crystal	space group	system	functional	remark	substitution energy [eV]
orthorhombic ZnSiN2	Pna21	Rh substituting for Zn, 1 in 8	r2SCAN+D3(BJ)	-	3.59
Cu4PdSb	F-43m	Li on the Cu site (LiCu), 1/16 substitution	HSE06	-	-0.48
corundum-type In2O3	R-3c	As substituting for In, 1 in 12	PBEsol	-	2.10
ZnWO4	P2/c	Ga substituting for W, 1 in 4	HSE06	doubtful: it includes the strain energy of another functional's geometry	8.27
Sn2Pt4LaCa	P-6m2	Pb on the Sn site (PbSn), 1/8 substitution	r2SCAN	-	0.75
stannite Cu2HgGeS4	I-42m	P substituting for Hg, 1 in 4	r2SCAN	-	2.04
Ag2Pd5Nb	I4/mmm	In on the Pd site (InPd) (next to 4 Ag, 2 Nb and 6 Pd), 1/20 substitution	PBEsol	doubtful: it relaxed to a cell whose proportions differ from the given one's by over 8%	-0.09
ordered In0.5Ga0.5Sb	Pmn2_1	Hg on the In site (HgIn) (site 2 of 2), 1/8 substitution	LDA	doubtful: it includes the strain energy of another functional's geometry	0.51
stannite SnCdCu2Te4	-	I on the Te site (ITe), 1/16 substitution	HSE06	doubtful: it includes the strain energy of another functional's geometry	0.58
quaternary Heusler GaCoFeCr	-	Mo on the Cr site (MoCr), 1/8 substitution	PBEsol	-	0.02
SnAg2Pd9	P4/mmm	In on the Sn site (InSn), 1/4 substitution	r2SCAN+D3(BJ)-ATM	-	0.05
AlAg	R-3m	Ga on the Al site (GaAl) (next to 3 Ag and 9 Al), 1/16 substitution	r2SCAN+SOC	doubtful: it includes the strain energy of another functional's geometry	0.15